Calculated properties

crystal & symmetry & system & functional & remark & result \\
\hline
one S atom on free-standing single-layer 1H-WSe$_{2}$ with an opposite-face Se divacancy of minimal separation & - & - & HSE06-D3(BJ) on r2SCAN+rVV10 geometries & barely checked against measurements & binding energy at the most stable site (relative to the free atom, positive if bound) 6.42 eV; deepest-site energy referenced to an adatom on the defect-free sheet -4.68 eV \\
GaF3(01-12) at its fivefold site & - & reaction Ga(CO)2* + 3 F* → Ga vacancy + GaF3(CO)2(g) at a top Ga atom (originally bonded to 5 F), 2.01 nm² cell & RPBE//r2SCAN+rVV10 & not checked against measurements; a state may be metastable & energy cost of releasing the etch product from the surface into the gas phase 1.02 eV \\
Ga_Si near the a-SiO$_{2}$/a-InGaZnO$_{4}$ interface & - & 1.0 Å from interface 2 in a-SiO$_{2}$, coordinated by 4 O & HISS & one site in one model; a metastable level in HSE06; the same calculation in HSE06 missed its lab check & E$_{t}$ − E$_{v}$ (0/-1), a-InGaZnO$_{4}$ 1.14 eV \\
AlN & - & Zr$_{Al}$-Zr$_{Al}$ associate, charge -1, spin 1/2, about Cs symmetry, nucleus: N with 3 Al at 1.87 to 1.88 Å and 2 Zr at 2.17 to 2.62 Å, 2.62 Å from the atom with the most spin & r2SCAN on HSE06 geometries & - & ¹⁴N quadrupole coupling constant e²qQ/h -1.01 MHz; spin-up minus spin-down electron count in the atom's Voronoi cell 0.047 electrons \\
V_O–2H complex near the HfO$_{2}$/Ge(001) interface & - & 0.4 Å inside the amorphous HfO$_{2}$ layer from interface 1, the top (001) Ge face & HSE06 & one site in one model; one charge is only metastable; includes a wider rearrangement of the stack; its rebonding leaves an atom further out short of a bond; this method missed its lab check & E(0/-1) − E$_{V}$, with E$_{V}$ of Ge 2.07 eV; E(0/-2) − E$_{V}$, with E$_{V}$ of Ge 1.33 eV \\
a Si dangling bond (backed by two O and one Si) near the interface of SiO2 on Si(001) (model 2) & - & 0.9 Å into the amorphous SiO2 from interface 1, total charge 0, reaction: Si-Cl + H2O → Si-OH + HCl & r2SCAN & one path at one site in one model; not checked against measurements & E$_{IS}$ − [E(neutral passivated site) + E(H$_{2}$O, gas)] -0.24 eV; transition-state energy relative to the isolated neutral passivated site and gas-phase H$_{2}$O 1.18 eV; final-state energy relative to the isolated neutral passivated site and gas-phase H$_{2}$O -0.47 eV \\
amorphous oxide of Ga and Zn in the atomic ratio 1:2 & - & Zn atom (bonded to 4 O at 1.94 to 1.97 Å), quenched sample no. 5, free of defects & HSE06 on r2SCAN geometries & such values missed their lab check; a learned potential made the glass & ⁶⁷Zn C_Q -20.3 MHz \\
TiSi2 & Fddd & interstitial Sb & PBEsol on r2SCAN geometries & not checked against measurements; it pushes an atom of Si off its site & Sb defect formation energy (reference: elemental bulk Sb) 3.26 eV \\
monoclinic HfO$_{2}$ & - & O$_{i}$-Nb$_{Hf}$ associate, charge 0, spin 1/2, about C1 symmetry, nucleus: O with 2 O at 2.03 to 2.28 Å and 3 Hf at 2.11 to 2.35 Å, part of the defect and with the most spin & HSE06 & this charge is never the stable one & local p-channel spin population (PAW-sphere projection) 0.510 electrons \\
Si & - & Na$_{i}$-Au$_{Si}$ associate, charge -1, spin 1/2, about C1 symmetry, nucleus: Si with 4 Si at 2.36 to 2.37 Å, 3.84 Å from the atom with the most spin & r2SCAN on HSE06 geometries & - & spin-up minus spin-down electron count in the atom's Voronoi cell 0.033 electrons \\
amorphous oxide of Ga and Zn in the atomic ratio 1:1 & - & O atom (bonded to 2 Ga and 2 Zn; 3.23 Å from the defect) at interstitial H (charge -1; as H on metal; nearest metals Zn at 1.7 Å, Zn at 1.7 Å, Zn at 3.2 Å, Ga at 3.3 Å and Ga at 3.3 Å) & LAK on r2SCAN geometries & such values missed their lab check; a learned potential made the glass; usually not the lowest form at this charge & nuclear quadrupole coupling constant C_Q of ¹⁷O -2.47 MHz \\
bare In$_{0.5}$Ga$_{0.5}$As (110) substrate & - & O atom (bonded to 2 H, and to Ga of the surface) of intact adsorbed H2O, coverage 0.69 × 10¹⁴ cm⁻² & HSE06 ΔSCF on r2SCAN+rVV10 geometries & its lab check passed, but had no case like this; the alloy is an ordered stand-in & E$_{B}$(O 1s) (adsorbate-free surface E$_{vac}$ = 0, calibrated to one experimental line) 538.49 eV \\